Simulation summary

r²SCAN+rVV10 gives rhombohedral Cs4SnBr6 in R-3c, No. 167 a square root of the per-axis mean-square displacement (MSD) of Cs at 298 K of 0.185 angstrom, a square root of the per-axis mean-square displacement (MSD) of Sn at 298 K of 0.145 angstrom and a square root of the per-axis mean-square displacement (MSD) of Br at 298 K of 0.181 angstrom. r²SCAN gives tetragonal LaMg8Zn4 in I4/mmm, No. 139 a resistivity ρ at 300 K of 14.0 μΩ-cm. r²SCAN+rVV10 gives triclinic Sb3SeS3 in P-1, No. 2 a ΔE_f of -0.20 eV/atom. r²SCAN predicts that Ba3InB9O18 in P63/m has a ΔE_f of -2.76 eV/atom. HSE06 with spin–orbit coupling gives mobile electrons in trigonal BaSrCaMgSi2O8 in P3m1, No. 156 a maximum power factor divided by relaxation time at room temperature of 3.0 ×10¹⁰ W/(m K² s), a maximum power factor divided by relaxation time at 600 K of 9.8 ×10¹⁰ W/(m K² s) and a maximum power factor divided by relaxation time at 900 K of 18 ×10¹⁰ W/(m K² s). r²SCAN with spin–orbit coupling predicts that mobile electrons in monoclinic LaYO2(O2) in Cm, No. 8 has a Seebeck coefficient at room temperature and a carrier concentration of 1e+18 cm⁻³ of -631 μV K⁻¹, a Seebeck coefficient at room temperature and a carrier concentration of 1e+19 cm⁻³ of -433 μV K⁻¹, a Seebeck coefficient at room temperature and a carrier concentration of 1e+20 cm⁻³ of -241 μV K⁻¹ and a Seebeck coefficient at room temperature and a carrier concentration of 1e+21 cm⁻³ of -96 μV K⁻¹. r²SCAN+rVV10 and r²SCAN gives orthorhombic Lu(OH)2Cl in Pnma, No. 62 a Froehlich coupling parameter of the electron polaron of 3.29, an e⁻ polaron binding energy of 161 meV, a polaron effective mass m*_p (electron) of 2.0 m0, a hole Fröhlich parameter α_h of 4.60, an E_b (hole polaron) of 232 meV and an average LO phonon energy of 47 meV. r²SCAN+rVV10 predicts that InTeI in P21/c has a square root of the per-axis mean-square displacement (MSD) of In at 0 K of 0.046 angstrom, a square root of the per-axis mean-square displacement (MSD) of Te at 0 K of 0.044 angstrom and a square root of the per-axis mean-square displacement (MSD) of I at 0 K of 0.054 angstrom.